First-principles data

Task: estimate the r²SCAN+rVV10 result for a neutral O atom on As's site in bare GaAs (001) slab with a c(4×4)β surface reconstruction (1.28 nm² supercell) (remark: this method missed its lab check; includes a rearrangement of the surface).
Answer: 8th-to-4th-layer segregation energy (negative if favourable) -0.66 eV